Simulation summary

Q: What does r2SCAN+rVV10 give for Br6CsTc (space group C2/m, No. 12)?
A: The plasma frequency is 1.14 eV, the rms Fermi velocity is 1.75 ×10⁵ m/s, the resistivity times mean free path is 75.4 ×10⁻¹⁶ Ω m², the lowest plasma frequency is 0.52 eV, the highest plasma frequency is 1.62 eV and the resistivity times mean free path along best axis is 39.5 ×10⁻¹⁶ Ω m².